DFT results

At the r2SCAN level, interstitial C near the interface of nitrided SiO2 on the polar faces of 4H-SiC (0.6 Å into the amorphous SiO2 from interface 2, the C face, (000-1), of 4H-SiC against nitrided SiO2, bonded to 1 C + 1 O at charge +2, bonded to 1 C + 1 O + 1 Si at charge -2) (remark: one site in one model; one charge is only metastable; includes a wider rearrangement of the stack; the same calculation in HSE06 missed its lab check) shows a transition level above valence band of 4H-SiC (+2/+1) of -0.14 eV, a transition level above valence band of 4H-SiC (+2/0) of -0.08 eV and a transition level above valence band of 4H-SiC (+1/0) of -0.03 eV.